Simulation summary

tetragonal In₄Mo₆Ti₄Cs [P4/mmm, #123]
functional: PBEsol
total magnetic moment per atom: 0.00 Bohr magnetons per atom

NiRhSnTe [P21/m]
functional: r2SCAN
total magnetic moment per atom: 0.00 Bohr magnetons per atom